DFT (PBEsol) gives the band of the C-C stretch of CH3 bonded to C (mixed with the skeletal bend at C bonded to three C and Pt; skeletal bend at Pt bonded to seven C and two Ru; one mode per cell) at the reacting site after the step Pt(MeCp)Me3 → Pt(MeCp)Me2* + Me* on Ru(0001) + 1/4 ML O (hcp hollows, 2×2) (1.0 nm² cell) (remark: the product may have lower forms) a ⟨d⟩ of the stretching bonds of 1.485 angstrom.